## YMgGa in P63/mmc
r2SCAN meta-GGA results
CIE L*: 80
CIELAB a* (+ red, − green): 0.00
b* value: -3
colour coordinate C* (CIELAB): 3

## InV2Cl6 in P-31m
r2SCAN+U+rVV10 results
bulk resistivity times mean free path along the axis where the product is largest: 468 ×10⁻¹⁶ Ω m²
spin polarization of the current: 29 %